First-principles data

Crystal; Symmetry; Case; Theory; Remark; Result
Y3CBi; P4/mbm, no. 127; (100) surface plane, 10.3 Å thick; r²SCAN; -; "average distance from each atom to its closest neighbor 2.556 Å; distance between the top and bottom atomic planes of the slab 9.800 Å; shortest interatomic distance 2.244 Å"
L10 CoPt; P4/mmm, no. 123; Ta-for-Co substitution, substituted fraction x = 1/16; optPBE-vdW; doubtful: it includes the strain energy of another functional's geometry; substitution energy -1.76 eV
PtSSe; -; two-dimensional (2D) nanosheet; MS0; doubtful; valence band maximum below the vacuum level 5.90 eV
TiPt6Ga; P4/mmm, no. 123; Au-for-Pt substitution (next to 2 Ga, 8 Pt and 2 Ti), substituted fraction x = 1/24; HSE; -; substitution energy 0.79 eV
D022 niobium trialuminide; -; W-for-Al substitution (site 2 of 2), substituted fraction x = 1/27; MACE-MPA-0 (machine-learned potential); -; substitution energy 1.82 eV
Cs2NbCl4Br2; I4/mmm, no. 139; -; PET-OMat-S (machine-learned potential); -; "Voigt–Reuss–Hill shear modulus 3.03 GPa; isotropic Young's modulus in the Voigt–Reuss–Hill (VRH) scheme 8.10 GPa; elastic stiffness coefficient c11 15.59 GPa; elastic stiffness coefficient c12 4.62 GPa; elastic stiffness coefficient c13 5.89 GPa; elastic stiffness coefficient c33 11.06 GPa"
RhPdZnGa; F-43m, no. 216; (110) surface plane, 4.2 Å thick; HSE; doubtful: it includes the strain energy of another functional's geometry; surface formation energy 1.39 J/m^2
FrLuS2; P6_3/mmc, no. 194; -; GGA-PBEsol; -; CBM effective mass 0.42 mₑ
scandium monogermanide (ScGe); Cmcm, no. 63; As-for-Ge substitution, 12.5% As substitution; DFT-LDA; -; density of states N(E) averaged over approximately EF ± 0.4 eV 0.497 states/eV per atom
Ta2WVS8; Imm2, no. 44; neutral vacancy on the Ta sublattice, supercell size: 24 atoms; DFT-LDA; -; density of states N(E) averaged over approximately EF ± 0.4 eV 0.506 states/eV per atom
Al5B20C2N23; P1; close pair; MS-PBEl; doubtful: it includes the strain energy of another functional's geometry; E(pair) − E(isolated defects) -2.087 eV
MgFe2P2O8; P1, no. 1; -; HSE; doubtful; "theoretical largest gap near EF 3.232 eV; theoretical E_gap (HOMO-LUMO) 3.232 eV"
Sc3As2S; P-3m1; (10-10) surface, 9.8 Å film; r2SCAN+D3(BJ); -; surface formation energy 2.22 J/m^2
V2Ni3; Cmcm, no. 63; (100) surface plane, 19.0 Å thick; r²SCAN; -; work function Φ 4.51 eV
SrCa2Cu2; Cc, no. 9; neutral vacancy on the Ca sublattice (3-fold site), relative to the pure elements, supercell of 30 atoms; r²SCAN; -; defect formation enthalpy ΔHf 1.38 eV
YIr2P2; P4/nmm, no. 129; (100) surface plane, 8.2 Å thick; TASK; -; density of states N(E) averaged over approximately EF ± 0.2 eV 0.293 states/eV per atom
ZrTiN; Pmmn, no. 59; C-for-N substitution, substituted fraction x = 1/8; HSE; -; density of states N(E) averaged over approximately EF ± 0.4 eV 0.500 states/eV per atom
ZrVS4; Pc, no. 7; (010) surface plane, 6.0 Å thick; r²SCAN; -; surface formation energy 0.28 J/m^2
Mn2Ga2Se5; P-3m1, no. 164; two-dimensional (2D) nanosheet, 2 ML; r2SCAN+rVV10; not the ground state; work function Φ 4.07 eV
Sr3RhN3; P6_3/m, no. 176; neutral vacancy on the N sublattice, relative to the pure elements, supercell of 28 atoms; TM; doubtful: it includes the strain energy of another functional's geometry; defect formation enthalpy ΔHf 1.16 eV
trigonal barium silicide; P-3m1, no. 164; Na-for-Ba substitution, 5.56% Na substitution; r²SCAN; -; "lattice parameter along the a axis 4.040 Å; unit-cell edge length c 5.398 Å; avg. dopant–NN distance (6 neighbors) 3.253 Å; relative change in volume per atom -0.471 %"
Y6Si2PTe3; C2/m, no. 12; neutral vacancy on the Si sublattice, supercell size: 36 atoms; vdW-DF3-opt1; -; density of states N(E) averaged over approximately EF ± 0.4 eV 0.334 states/eV per atom
SrCo2GeN; Cmcm, no. 63; (100) surface plane, 3.9 Å thick; r²SCAN; -; work function Φ 3.20 eV
TaWS3Se; -; Cl-for-S substitution (site 1 of 3) in a sheet, substituted fraction x = 1/18; vdW-DF3-opt1; doubtful; work function Φ 5.71 eV
Sr2Sb2Te; I4/mmm, no. 139; (101) surface plane, 12.5 Å thick; r2SCAN+SOC; -; surface formation energy 0.37 J/m^2
CoPtCu2; I-4m2, no. 119; -; EAM (force field); -; "Voigt–Reuss–Hill shear modulus 54.10 GPa; isotropic Young's modulus in the Voigt–Reuss–Hill (VRH) scheme 146.8 GPa; elastic stiffness coefficient c11 202.3 GPa; elastic stiffness coefficient c12 142.2 GPa; elastic stiffness coefficient c13 159.0 GPa; elastic stiffness coefficient c33 222.1 GPa"
Cs2HgSnTe4; I-42m, no. 121; -; HSE; -; "theoretical largest gap near EF 1.482 eV; theoretical E_gap (HOMO-LUMO) 1.482 eV"
PtNiSi; P4/nmm, no. 129; -; MACE-MPA-0 (machine-learned potential); -; bulk modulus B0 201 GPa
Ba2Ga3Al4Ge; P-4m2, no. 115; -; r2SCAN+D3(BJ); -; average volume per atom 22.3 Å³ per atom
K3In2Br5; I4/mmm, no. 139; (110) surface plane, 13.0 Å thick; GGA-PBEsol; -; theoretical band gap Eg 2.19 eV
Zr5Fe4Co; P4/mmm, no. 123; -; HSE; doubtful: it includes the strain energy of another functional's geometry; formation energy from the elements -0.07 eV atom⁻¹
BaPdAg2Ga4; R-3m, no. 166; (10-10) surface plane, 6.3 Å thick; r²SCAN; -; density of states N(E) averaged over approximately EF ± 0.2 eV 0.369 states/eV per atom